Q: What does r2SCAN meta-GGA give for Ca2Au2SeTeF2 [No. 99]?
A: The volume per atom is 19.4 A^3/atom.

Task: estimate the BLYP result for TaNbWRu3 [No. 6].
Answer: calculated VBM–CBM gap 0.00 eV

Q: What does rVV10 give for SiTe2 [No. 14]?
A: The volume per atom is 33.8 A^3/atom.

Task: estimate the DFT (PBEsol) result for LiZn2InO4 [No. 121].
Answer: lowest optical phonon frequency at Γ (imaginary shown as negative) 118.3 cm⁻¹

Task: estimate the r2SCAN meta-GGA result for Rb2ZrCl4Br2 [No. 139].
Answer: lowest optical phonon frequency at Γ (imaginary shown as negative) -27.02 cm⁻¹, relative permittivity ε_r (electronic contribution, averaged over directions) 2.959, n_avg (long-wavelength limit, mean over directions) 1.720 and extraordinary minus ordinary refractive index 0.048

Task: estimate the DFT (PBEsol) result for Sr2Mg2PdPtSi4 [No. 21].
Answer: isotropic aggregate V_P 5.349 km s⁻¹, shear sound speed (polycrystalline) 3.118 km s⁻¹ and elastic-constant Debye temperature T_D 385.2 K

Task: estimate the r2SCAN meta-GGA result for CsKNa2Se2 [No. 99].
Answer: volume per atom 31.6 A^3/atom

Q: What does SevenNet-l3i5 (machine-learned potential) give for CsMg4SbBi2 [No. 123]?
A: The enthalpy of formation is -0.37 eV atom⁻¹.

Q: What does r2SCAN meta-GGA give for Sc2Ag3 [No. 139] (at 5 gigapascals)?
A: The volume per atom is 18.3 A^3/atom.

Task: estimate the DFT-LDA result for Cs2PbCl2At2 [No. 139].
Answer: stiffness matrix element C13 6.32 GPa, stiffness matrix element C33 34.56 GPa, stiffness matrix element C44 0.92 GPa and isotropic Poisson ratio (VRH) 0.367

Q: What does MACE-MPA-0 (machine-learned potential) give for BaNiGa [No. 194] (remark: without LO-TO splitting)?
A: The maximum zone-center phonon frequency (no LO-TO splitting) is 169 cm⁻¹.

Q: What does r2SCAN meta-GGA give for CoNi5 [No. 123]?
A: The lowest optical phonon frequency at Γ (imaginary shown as negative) is 113.9 cm⁻¹.